Compound & Symmetry & Functional & Remark & Energy of mixing from SnHg3S4 and SnZn3S4 in the P-43m structure [meV/atom] \\
\hline
tetragonal tin zinc mercury sulfide (SnZn$_2$HgS$_4$) & P$\bar{4}$2m & PET-OMat-S (machine-learned potential) & doubtful: the cell and its end members may not have kept one structure & -4.704 \\
SnZnHg2S4 & P-42m & LDA & doubtful: the cell and its end members may not have kept one structure & -6.842 \\